First-principles data

iridium in Fm-3m, #225, free-standing 3.95 nm thick (110) film, 29 atomic layers by PBEsol + non-self-consistent spin-orbit coupling on rescaled r²SCAN geometries (remark: a lower magnetic state may have been missed) => g(E$_{F}$), electronic density of states per atom at the Fermi level 0.975 states/(eV atom)
cobalt metal in P6$_{3}$/mmc, #194, free-standing 1.7 nm thick (10-10) film, 16 atomic layers, both faces Co-terminated and cut 0.71 Å above the next layer by r²SCAN on rescaled PBEsol geometries => g(E$_{F}$), electronic density of states per atom at the Fermi level 0.812 states/(eV atom)